Calculations on a nanosheet of cobalt(II) selenide (two monolayers stacked with a 180° twist, selenium above cobalt) with EV93 yield a computed bandgap energy of 0.00 eV.

Calculations on Mg2AuAgY4 (P4/mmm, No. 123) (periodic 1/1 multilayer) with HSE yield a computed bandgap energy of 0.00 eV.

As measured, BiOBr (P4/nmm) has a band gap of 2.75 eV. Calculations on tetragonal bismuth oxybromide with HSEsol yield a computed bandgap energy of 2.96 eV.

Calculations on YLuNi4Sb2 (P-6m2) (1 + 1 superlattice) with AM05 yield a computed bandgap energy of 0.00 eV.